r²SCAN-D4/SMD//B3LYP-D4 gives YCl₂(H₂O)–OY(OH)₂(H₂O) + H2O (aqueous Y–O cleavage, Y₂O₃ cluster model) (pure-water hydrolysis, 3 explicit water molecules added) (remark: this method missed its lab check; includes the metal's uptake of water; the metal may hold too few waters; forms with a further bridge, which can be much lower, were left out) a Gibbs free energy of the reactant complex relative to the separated reactants at 25 °C of -105.1 kJ mol⁻¹.
PBE0-D3(BJ)/SMD//B3LYP-D4 gives Ga–O bond cleavage in Ga(OH)F(H₂O)-OGa(OH)₂(H₂O) (a cluster model of Ga₂O₃) by HF₂⁻ in aqueous solution (explicit solvation by 3 further H2O, 1 mol dm⁻³ etchant, mechanism in which the metal first coordinates the new ligand) (remark: this method missed its lab check; includes the metal's uptake of water; the metal may hold too few waters; forms with a further bridge, which can be much lower, were left out) a Gibbs free energy of the reactant complex relative to the separated reactants at 25 °C of -9.1 kJ mol⁻¹ and a Gibbs free energy change at 25 °C from the separated reactants to transition state 1 (Ga-F bond-forming step) of 17.7 kJ mol⁻¹.